First-principles data

monoclinic InGaZnO$_{4}$ [P2/m, No. 10], O–Mg defect pair (O$_{i}$–Mg$_{Zn}$), Ga and Zn ordered in rows, charge +1, spin 1/2, about Cs symmetry | r2SCAN on HSE06 geometries | spin population summed over all Ga atoms 0.00 electrons | spin population summed over all In atoms -0.01 electrons | spin population summed over all Mg atoms 0.00 electrons | spin population summed over all O atoms 1.01 electrons | spin population summed over all Zn atoms 0.00 electrons